CrV$_{3}$O$_{6}$ in P1, no. 1 was studied in r²SCAN+U (remark: the magnetic order is undecided), where its magnetization M equals 0.00 Bohr magnetons per atom.
Experiment gives ZrMo2O8 (phase not stated) a density of 3.9 g/cm³. Within r2SCAN meta-GGA, ZrMo$_{2}$O$_{8}$ (zirconium(IV) molybdate) in Pmn2$_{1}$, no. 31 is found to have a D$_{calc}$ of 3.42 g/cm^3, an energy relative to competing phases of 8 meV per atom and a cohesive energy of the solid of 6.13 eV per atom.